Calculated properties

Calculations on ScNiGa in C2/m with r2SCAN yield a states at the Fermi level of 0.61 per eV per atom.